First-principles data

MnFe2Sn in P4/mmm / optB86b-vdW (remark: doubtful: it includes the strain energy of another functional's geometry) / E_form: 0.09 eV per atom
CrMnPt6 in P4/mmm, (110) plane strained biaxially by +2%, remaining dimensions unchanged / PBEsol+DMFT / max. long-lived d moment (PM state): 4.061 Bohr magnetons / maximum instantaneous local moment of a d shell: 4.154 Bohr magnetons
MnCo3Al2Ga2 in P4/mmm, P4/mmm-ordered, unlike-pair fraction 25% / DFT-PBEsol / density ρ: 7.569 g/cm3 / mean nearest-neighbor separation: 2.461 angstrom / lattice parameter along the a axis: 2.813 angstrom / c-axis lattice parameter: 23.57 angstrom
WHf3S4Se4 in R3m / SevenNet-l3i5 (machine-learned potential) / GH: 16.74 GPa / Hill Young's modulus EH: 43.88 GPa / C11: 64.37 GPa / C12: 28.74 GPa / C13: 24.35 GPa / C33: 64.76 GPa
MnPt2Co3 in C2/m / DFT-r2SCAN / E_form: -0.18 eV per atom
HfCo2Sn in P42/mmc / PET-OMat-S (machine-learned potential) / GH: 61.57 GPa / Hill Young's modulus EH: 160.1 GPa / maximum phonon frequency at Γ (simulation cell): 204.5 cm-1 / ΔE relative to the Fm-3m configuration: 145.7 meV per atom / Hill-averaged Poisson ratio: 0.300 / polycrystalline P-wave velocity: 4.419 km s⁻¹
CdSn3O4 in I4mm, pressure: 4 GPa / r²SCAN+D3(BJ) / V/N: 15.3 Å^3/atom
Mn2HgS2Te in I-4m2 / PET-OMat-S (machine-learned potential) (remark: not the ground state) / bulk modulus B0: 45 GPa
MnZnF4 in P-1 / DFT-r2SCAN (remark: not the ground state) / lattice parameter along the a axis: 7.110 angstrom / length of lattice vector b: 7.116 angstrom / c-axis lattice parameter: 7.473 angstrom / density ρ: 4.509 g/cm3 / mean nearest-neighbor separation: 2.023 angstrom / shortest distance between zinc and a neighbouring atom: 1.986 angstrom
WCl6 in R-3 / HSE06+D3 / lattice parameter along the a axis: 6.321 angstrom / c-axis lattice parameter: 17.20 angstrom / density ρ: 3.319 g/cm3 / mean nearest-neighbor separation: 2.280 angstrom / minimum first-shell coordination distance d_min of Cl: 2.280 angstrom / distance from chlorine to the furthest atom in its first coordination sphere: 2.280 angstrom; vs experiment: a = 6.088, c = 16.68 Å (α), density 3.52 g/cm³ (288 to 298 K)
Au2GaSb2 in Cmc21 / DFT-PBEsol / V/N: 23.4 Å^3/atom
ZrRh8 in I4/mmm / MS-PBEl / V/N: 14.4 Å^3/atom
MnFe2MgN in P4/mmm, +1% isotropic strain within the (001) plane / WC / DOS within ~0.2 eV of EF: 0.801 states/eV per atom / spin polarization around the Fermi energy: -31.84 % / maximum local spin moment: 1.457 Bohr magnetons
NiSiP2 in P-4m2, (001) plane strained biaxially by +1%, remaining dimensions unchanged / PBEsol+DMFT / calculated band gap: 0.00 eV
PtNi4Al5 in P4/m, -3% isotropic strain within the (001) plane / WC / DOS within ~0.2 eV of EF: 0.400 states/eV per atom
C22H32Te4 in P-1 / DD-PBE0 / calculated band gap: 1.93 eV